crystal & symmetry & functional & result \\
\hline
ZnSiF$_6$ & #163 & r2SCAN & electron effective mass in the ab plane 0.60 m0; effective mass of electrons along the crystallographic c axis 0.54 m0 \\
Pd$_9$Cu$_2$In & #123 & r2SCAN & ⟨q$_{Bader}$⟩(Pd) -0.17 e; ⟨q$_{Bader}$⟩(Cu) 0.31 e; ⟨q$_{Bader}$⟩(In) 0.86 e \\